Simulation summary

compound & space group & case & functional & remark & result \\
\hline
ordered Cs0.4Li0.6I (010) & No. 12 & 9.3 Å thick & HSE03+SOC & - & electron affinity 1.72 eV \\
Hf2ZrTaSi2 & Fmm2 & (110) surface, 8.9 Å film & DFT (PBEsol) & - & density of states within about 0.2 eV of the Fermi level 0.822 states/eV per atom \\
Nb6CN2 & - & (10-10)-oriented film, roughly 9 angstroms thick, using the ordered phase's crystallographic axes & hybrid DFT (HSE06) & - & work function 3.49 eV \\
thortveitite-type Ca2As2O7 & - & O-site Se (SeO) (site 1 of 3), 1 of 21 replaced & r2SCAN+D3(BJ) & doubtful: the cell's symmetry or starting geometry may have kept it from a lower structure & computed widest gap near the Fermi level 2.498 eV; computed gap between filled and empty levels 2.498 eV \\
Y4OsBr4 & No. 15 & Os-site Re (ReOs), 1 of 4 replaced & vdW-DF2 & doubtful & computed widest gap near the Fermi level 0.659 eV \\
Ru5Ir4 (100) & No. 139 & 8.0 Å thick & hybrid DFT (HSE06) & - & density of states within about 0.2 eV of the Fermi level 0.971 states/eV per atom \\
TiNb3CN3 & No. 221 & neutral N vacancy (VN), supercell size: 32 atoms, reference: pure elements & SevenNet-l3i5 (machine-learned potential) & - & defect formation energy 2.00 eV \\
ordered ScTe0.5S0.5 (11-20) & No. 194 & 9.5 Å thick & v2-sregTM & - & work function 3.38 eV \\
LaRhGa3 & No. 107 & - & r2SCAN+SOC & - & density of states within about 0.2 eV of the Fermi level 0.560 states/eV per atom \\
YAgCu & I4mm & (110) surface, 10.0 Å film & hybrid DFT (HSE06) & - & density of states within about 0.2 eV of the Fermi level 0.379 states/eV per atom \\
NaBaIrH6 & No. 216 & Ir-site Ni (NiIr), 1 of 4 replaced & hybrid DFT (HSE06) & doubtful: the k-mesh, or the interpolation on it, may be too coarse & net spin moment of the cell 0.250 μB; largest spin moment on one atom 0.109 μB \\
Co3PtAl4 & No. 123 & Al-site Si (SiAl), 1 of 16 replaced & hybrid DFT (HSE06) & - & substitution energy 0.59 eV \\
Cd4ZnS4Te & R3m & (11-20) surface, 6.2 Å film & r2SCAN+D3(BJ) & - & ionization potential 5.89 eV \\
Hf6PdIn2 & No. 189 & In-site Cd (CdIn), 1 of 6 replaced & DFT (PBEsol) & - & substitution energy 0.72 eV \\
Ag2Te2Se (100) & No. 12 & 13.8 Å thick & DFT (PBEsol) & - & mean distance to the nearest neighbour 2.652 Å; distance between the film's outermost nuclei 11.51 Å; shortest distance between two atoms 2.536 Å \\
VWSn & I4/mmm & - & DFT (r2SCAN) & - & computed band gap 0.00 eV \\